Simulation summary

crystal & space group & system & functional & remark & result \\
\hline
bare Mo(110) & - & reaction MoO2Cl2 → MoO2Cl* + Cl* at a full inhibitor layer of CF3COOH (bound by CF3COOH → C2OF3* + O* + ½ H2; 3.9 per nm²), less one molecule per cell,, 1.54 nm² cell, gas at 10 Pa & transition-state theory on rev-vdW-DF2//r2SCAN+rVV10 & not checked against measurements; no saddle was found; the products lie above the transition state; with estimated vibrations & log10 of the forward rate per site in s⁻¹, ignoring the reverse reaction (400 °C) 4.2 \\
the gas-phase dissociative ionization e⁻ + Nb(O)H3 → Nb(O)H2⁺ (rearranged) + H + 2 e⁻ & - & - & B2GP-PLYP-D3(BJ)//ωB97X-D3(BJ) & not checked against measurements; a ground state's spin is unsure & thermochemical threshold energy at 0 K 10.69 eV \\
amorphous InGaZnO$_{4}$ with a low mass density of 4.75 g cm⁻³ & - & O atom (bonded to 2 Ga and 1 Zn at 1.91 to 2.04 Å), defect-free, quenched sample 5 & r²SCAN & such values missed their lab check; a learned potential made the glass & quadrupole coupling C_Q of ¹⁷O 3.91 MHz; field-gradient asymmetry η 0.72 \\
substitutional F at a site 4.4 Å below the Ir(111) surface & - & - & rev-vdW-DF2 & - & height of F above the clean surface's top atoms -4.91 Å; displacement of F from the lattice site 0.51 Å; distance from F to the nearest Ir 2.39 Å; Bader charge of F -0.64 e; largest displacement of a host atom 0.06 Å \\
MoF$_{4}$ on Si-terminated h-MoSi$_{2}$(10-11) & - & - & optB88-vdW//rev-vdW-DF2 & the same calculation in rev-vdW-DF2 missed its lab check on binding energies; the surface itself rearranges & harmonic free energy of adsorption at 10 Pa (200 °C) -1.15 eV; harmonic free energy of adsorption at 10 Pa (300 °C) -0.84 eV; harmonic free energy of adsorption at 10 Pa (400 °C) -0.53 eV \\
alpha-quartz SiO2 & P3221 & Te on O's site, net spin 2 μB at charge +2 and 1 μB at charge +1, in a metastable form at charge +2 & HISS & the carrier changes its orbital on the way; one vibration describes it poorly; such barriers missed their lab check, and real ones can be far lower & Marcus capture barrier (electron capture at charge +2) 2.39 eV; classical capture barrier from the configuration-coordinate curves (hole capture at charge +1) 0.00 eV; Marcus capture barrier (hole capture at charge +1) 0.01 eV \\
Ga2O3 & C2/m & β-gallia-type structure, axes b < c < a, β = 104°, in tension along [010], other stresses relaxed & r²SCAN & past the first instability in r2SCAN & transverse strain (along [100], at 10% tensile strain) -5.2 %; transverse strain (along [100], at 12.5% tensile strain) -6.4 %; transverse strain (along [100], at 15% tensile strain) -7.6 %; transverse strain (along [100], at 17.5% tensile strain) -9.0 %; transverse strain (along [100], at 18.8% tensile strain) -9.7 %; transverse strain (along [100], at 20% tensile strain) -10.6 % \\
gaseous CH2FI⁻ & - & doublet, in loosely held pieces, anion of: fluoroiodomethane & ωB97X-D3(BJ) & - & Hirshfeld spin population on the F atom 0.13; Hirshfeld spin population on the I atom 0.01 \\
gas-phase fragmentation of the rearranged CH$_{2}$CHO⁺ cation to O⁺ and neutral C$_{2}$H$_{3}$ & - & parent molecule: vinoxy radical & ωB97M-V//ωB97X-D3(BJ) & not checked against measurements; unsure, as CCSD(T) disagrees & dissociation energy at 0 K 10.26 eV \\
AlCl3 adsorbed on bare anatase TiO2(101) & - & coverage 0.86 per nm², intact & RPBE-D3//r2SCAN+rVV10 & not checked against measurements & adsorption energy (against half a free Al2Cl6 molecule) -1.70 eV \\
Ru(0001), with a quarter layer of O in hcp hollows (2×2) & - & Si atom (bonded to 3 H and N) of intact adsorbed SiH3(NMe2), coverage 0.99 per nm² & PBEsol ΔSCF on r2SCAN+rVV10 geometries & its lab check passed, but had no case like this; at best metastable, as a reacted form is lower & core-level Si 2p3/2 binding energy (from the Fermi level, calibrated to one measured line) 100.68 eV \\
gas-phase ion-pair formation e⁻ + SnMe3(OSiH3) → SnMe2(OSiH3)⁺ + CH3⁻ + e⁻ & - & - & ωB97M-V//ωB97X-D3(BJ) & not checked against measurements & thermochemical threshold energy at 0 K 9.62 eV \\
the gas-phase dissociation Ag(PH3)⁻ (in loosely held pieces) → Ag⁻ + PH3 & - & - & ωB97M-V//ωB97X-D3(BJ) & not checked against measurements & dissociation energy at 0 K 0.14 eV \\
free-standing (110) slab of monoclinic (P21/c) ZrO$_{2}$ with 8 cation layers & - & in-plane lattice relaxed, with areas as cut, bare & r2SCAN+rVV10 & not checked against measurements & lower principal in-plane strain from the bulk's lattice (positive if tensile) -1.55 %; higher principal in-plane strain from the bulk's lattice (positive if tensile) 1.85 %; energy gained by relaxing the in-plane lattice 12.5 meV per cation \\
ilmenite polymorph of CdSnO$_{3}$ & - & stress-free & DFT-LDA & not checked against measurements; the ilmenite-type cell's phonons weren't tested & energy relative to the perovskite phase -33.9 meV per formula unit \\
rutile-structured TiO$_{2}$ with Ti-site Hf substitution (5 in 8 f.u.) & - & one quasi-random cell, stress-free, space group Imm2, the ideal rutile cell's axes a ≤ b, single domain at 0 K and fixed strain & GGA-PBEsol & the same calculation in r2SCAN+rVV10 missed its lab check; the cell is polar, so this may be a frozen ferroelectric's response; undoped rutile TiO2 comes out much too soft & permittivity between fields of ±1 MV/cm (along c) 53.6; polarization induced by 1 MV/cm (along c) 4.66 μC/cm²; energy density stored at 1 MV/cm (along c) 2.32 J/cm³ \\
amorphous mixed oxide of indium, gallium and zinc in the atomic proportions 2:2:1 & - & Zn atom (bonded to 4 O at 1.87 to 2.03 Å), defect-free, quenched sample 1 & HSE06 on r2SCAN geometries & such values missed their lab check; a learned potential made the glass & quadrupole coupling C_Q of ⁶⁷Zn -30.3 MHz \\
the reactant complex of the gas-phase reaction Hf(CH3O)3Cp + Si(NH2)4 → Hf(CH3O)2(NH2)Cp + Si(NH2)3(OCH3) & - & singlet; second reactant: a molecular model of an amino group; surface modeled: silicon nitride & ωB97X-D3(BJ) & - & Si-O distance (bond that the reaction forms) 2.90 Å; Si-O Mayer bond order (bond that the reaction forms) 0.03 \\
Cl at the coherent interface of Ir(111) with Ru(0001) & - & substituting for Ir 3.3 Å from the interface plane, one solute atom per 0.77 nm², matched at 1:1 surface cells, rotated by 0°, Ru strained by 0.5% and 0.5% & r²SCAN & not checked against measurements; an idealized interface, with no sites tried inside the Ru & segregation energy from a substitutional site in bulk Ir (negative if bound) -0.14 eV \\
corundum V$_{2}$O$_{3}$ & - & - & rev-vdW-DF2 & open d shells are described poorly without a U & energy of a Ia-3 structure above this one 0.074 eV/atom \\
a-HfO$_{2}$ with a surface OH coverage of 6.7 per nm² & - & reaction O-H* + Hf(NMe2)4 → O-Hf(NMe2)3* + HNMe2 (Hf(NMe2)4 = tetrakis(dimethylamido)hafnium) at a full inhibitor layer of trimethoxy(phenyl)silane (bound by SiPh(OMe)3 + H* → SiC8H11O2* + CH4O; 2.5 per nm²), 1.19 nm² cell & HSE06-D3(BJ)//r2SCAN+rVV10 & not checked against measurements; from a constrained structure, not a true saddle; one patch of a glass that a learned potential made & transition-state energy (relative to the separated reactants) 3.87 eV; activation barrier (from the adsorbed state) 4.75 eV; shift of the transition-state energy by the inhibitor (inhibited less uninhibited surface, each at its best site) 5.93 eV \\
amorphous Al2O3 with 7.2 OH per nm² & - & reaction C3H9OSi* + H* → C3H10OSi at a full inhibitor layer of (diethylamino)trimethylsilane (bound by SiMe3(NEt2) + H* → SiC3H9* + C4H11N; 2.7 per nm²), 1.11 nm² cell & transition-state theory on r2SCAN+rVV10 & this method missed its lab check on layers' densities and losses; one patch of a glass that a learned potential made; the slab has a lower form & log10 of the rate constant of desorption of the gaseous product in s⁻¹ (250 °C) 9.1 \\
cleavage of hydrogen from surface-bound HCO, with CO and H both staying adsorbed, on CoSi$_{2}$(111) terminated by silicon & - & - & rev-vdW-DF2 & this method missed its lab check & activation barrier from the adsorbed reactant 1.01 eV \\
amorphous mixed oxide of indium, gallium and zinc in the atomic proportions 1:1:4 & - & O atom (bonded to 1 In, 1 Ga and 1 Zn; to 1 In, 1 Ga and 2 Zn without the defect; 3.41 Å from the defect) at interstitial H (charge -1; as H on metal; nearest metals Zn at 1.7 Å, In at 1.9 Å, Zn at 2.5 Å, In at 2.9 Å and Zn at 3.2 Å) & r²SCAN & such values missed their lab check; a learned potential made the glass; usually not the lowest form at this charge & quadrupole coupling C_Q of ¹⁷O 4.11 MHz; field-gradient asymmetry η 0.15 \\
product complex of the gas-phase reaction MoCl5 + Si(OCH3)(OSiH3)3 → Mo(OSi(OSiH3)3)Cl4 + CH3Cl & - & doublet; second reactant: a molecular model of a methoxy group; surface modeled: silica & ωB97X-D3(BJ) & - & C-Cl distance (bond that the reaction forms) 1.78 Å; C-Cl Mayer bond order (bond that the reaction forms) 0.92 \\
diamond-cubic Ge & Fd-3m & interstitial O, at the measured lattice, charge 0, C1 but nearly C2 symmetry, local vibrational mode: the 2nd highest of 2 & r²SCAN & - & isotope shift of the harmonic wavenumber (¹⁸O in place of ¹⁶O at the defect's O) -12.9 cm-1 \\
polar orthorhombic (Pca21) Hf0.5Zr0.5O2 with Al on 6.25% of the cation sites and compensating vacancies on 1.56% of the O sites & - & (001) film at +2% biaxial strain, one quasi-random Hf15Zr15Al2O63 cell, lowest unconstrained path found for polarization reversal in 32 formula units & r2SCAN+rVV10 & not checked against measurements; the path passes a structure below both polar states; its saddle is one of uniform reversal & switching barrier 31.2 meV per formula unit \\
NiSi & Pnma, orthorhombic & V_Ni–S complex, S next to 4 Si and 1 Ni & r²SCAN & rough, from a coarse k-mesh & relaxation volume 10.7 Å³ \\
gas-phase dissociative electron attachment e⁻ + PHEt → PH + C2H5⁻ & - & - & r2SCAN-D4//ωB97X-D3(BJ) & not checked against measurements & thermochemical threshold energy at 0 K 3.02 eV \\
wurtzite AlN with 16.7% Gd on the cation sublattice & - & (0001) film at -3% biaxial strain, one quasi-random Al40Gd8N48 cell, single domain & r2SCAN+rVV10 & not checked against measurements & elastic constant C11 345 GPa; elastic constant C12 169 GPa; elastic constant C13 124 GPa; elastic constant C33 357 GPa; elastic constant C44 76 GPa \\
ferroelectric LiTaO$_{3}$ & R3c, rhombohedral & $\mathrm{N_{i}}$ & r2SCAN with HSE06 band edges & a lower state may be missing; the host's gap is unsure & transition level above valence band (-1/-3) 4.14 eV; transition level below conduction band (-1/-3) 1.30 eV \\
wurtzite ZnO & - & $\mathrm{Ag_{Zn}}$, net spin 2 μB at charge +1 and 1 μB at charge 0 & HISS & such values missed their lab check & relaxation energy (charge +1, from the geometry of charge 0) 0.62 eV; Huang Rhys factor (charge +1, from the geometry of charge 0) 21; effective phonon energy (charge +1, along the +1/0 configuration coordinate) 23 meV; relaxation energy (charge 0, from the geometry of charge +1) 0.72 eV; Huang Rhys factor (charge 0, from the geometry of charge +1) 23; effective phonon energy (charge 0, along the +1/0 configuration coordinate) 25 meV \\